Simulation summary

γ-H₄NBr (+0.75% axial strain in the [100] direction) was studied in PET-OMAD-S+D3(BJ) (machine-learned potential), where its lowest optical phonon at the zone centre (negative if imaginary) equals 66.90 cm⁻¹.

Within r2SCAN meta-GGA, AgIr₇ intermetallic (P4/mmm) (biaxially strained by -1.5% in the (110) plane, cell otherwise fixed) is found to have a density of states within about 0.2 eV of the Fermi level of 0.809 states/eV per atom, an energy relative to the unstrained cell of 14.65 meV/atom and a mean in-plane stress, positive in tension of -11.30 GPa.

Pt₃Au₂Cu intermetallic (P3̄m1) was studied in EAM (force field), where its lowest optical phonon at the zone centre (negative if imaginary) equals 30.45 cm⁻¹.

Ta₂W₅ intermetallic (R3̄m) was studied in PET-MAD-S 1.6 (machine-learned potential) (remark: without LO-TO splitting), where its highest zone-center phonon frequency equals 171 cm-1.

Within r²SCAN+SOC, LuSc2In2N5 (Imm2) is found to have a calculated band gap of 1.6 eV.

ordered Sc₀.₅Al₀.₅N (P4/nmm) (under 1.5 GPa pressure) was studied in HSE06 hybrid DFT (remark: without LO-TO splitting), where its highest zone-center phonon frequency equals 819 cm-1.

Within DFT (PBEsol), GaGeO₃ (P3̄1m) (-3.6% axial strain in the [112̄0] direction) is found to have a calculated band gap of 2.4 eV.

GeTe2 (I4/mmm) (on the lattice of SnTe2) was studied in HSE06 hybrid DFT, where its calculated band gap equals 0.0 eV. In the lab, GeTe2 (phase not stated) shows an optical gap of 0.81 eV (film, annealed at 120 °C, partly crystallised, Tauc plot).

Within r²SCAN+rVV10, TiCr₅ intermetallic (C2/m) (ε_biax = -2.4% in the (010) plane) is found to have a density of states within about 0.2 eV of the Fermi level of 0.631 states/eV per atom.

Within r²SCAN+D3(BJ), SnGe₂S₅Te (P1) is found to have a hole mass (harmonic mean over directions) of 0.844 m_e.

Within PET-OMat-S+D3(BJ) (machine-learned potential), strontium sulfide (SrS₃) (Aea2) (lattice fixed to that of BaS₃) is found to have a lowest optical phonon at the zone centre (negative if imaginary) of 40.22 cm⁻¹.

ScZn₂GaAl intermetallic (Imm2) (lattice fixed to that of LaZn₂GaAl) was studied in rMS-RPBEl, where its density of states within about 0.2 eV of the Fermi level equals 0.294 states/eV per atom.

barium zinc tin germanide (BaZn₂SnGe) (Imm2) was studied in PET-MAD-S 1.6 (machine-learned potential) (remark: without LO-TO splitting), where its highest zone-center phonon frequency equals 182 cm-1.

LaIrRh intermetallic (Imma) was studied in DFT (PBEsol), where its formation energy equals -0.7 eV/atom.

TaAu intermetallic (P4/mmm) (lattice fixed to that of TaPt) was studied in HISS, where its density of states within about 0.2 eV of the Fermi level equals 0.464 states/eV per atom and its mean Fermi velocity equals 8.438 10⁵ m/s.

Within DFT (PBEsol), WRh2 (Immm) is found to have a phonon-limited resistivity at 300 K of 19 μΩ cm.

Within v2-sregTM, zinc cadmium aluminum selenide (ZnCd₂Al₂Se₆) (P1) is found to have a mean electron effective mass of 0.18 m_e.

HgAg₂SiSeTe₃ (Cm) was studied in DFT-LDA, where its bulk modulus equals 49 GPa.

Within DFT (PBEsol), Ag2CuAl9 (P-3m1) (remark: doubtful) is found to have a density of states within about 0.4 eV of the Fermi level of 0.321 states/eV per atom.

Within PET-OMat-S (machine-learned potential), manganese chromium telluride (MnCr₂Te₄) (P1̄) is found to have a shear modulus (Hill average) of 25.91 GPa, a Young's modulus (Hill average) of 64.71 GPa, a highest zone-centre vibration of the computed cell of 216.9 cm⁻¹, a Poisson's ratio (Hill average) of 0.249, a longitudinal speed of sound in a polycrystal of 3.490 km/s and a transverse speed of sound in a polycrystal of 2.018 km/s.

Within PBEsol+SOC, francium cadmium chloride (FrCdCl₃) (Pm3̄m) (sheared by +0.75% between the [110] and [001] axes) is found to have a calculated band gap of 1.6 eV.

Within HSE06 hybrid DFT, MgZn₈ intermetallic (I4/mmm) (remark: without LO-TO splitting) is found to have a highest zone-center phonon frequency of 239 cm-1.

Within PET-MAD-S 1.6 (machine-learned potential), InAsSSe₃ (P1) (remark: without LO-TO splitting) is found to have a highest zone-center phonon frequency of 385 cm-1.

Co₅Pt intermetallic (Cmmm) was studied in r²SCAN+rVV10, where its calculated band gap equals 0.0 eV.